an adlayer of SiF on Mo(321), 1.11 nm² cell by rev-vdW-DF2 (remark: at best metastable in rev-vdW-DF2; a forced packing, past saturation) → integral formation energy per adsorbate at 12.6 nm⁻² coverage, vs. HF(g), SiH4(g) and H2(g) -2.21 eV
an adlayer of (CH3)3CN on Si-terminated hexagonal MoSi2(10-11), 1.07 nm² cell by RPBE//rev-vdW-DF2 (remark: not checked against measurements; the surface itself rearranges; a forced packing, past saturation) → integral formation energy per adsorbate at 4.7 nm⁻² coverage, vs. CH4(g), NH3(g) and H2(g) 5.08 eV